Simulation summary

* Rb5TlCl2Br4 (space group Cm): HSE average distance from Tl to its 6 nearest neighbors 3.368 angstrom, average distance from Rb to its 6 nearest neighbors 3.430 angstrom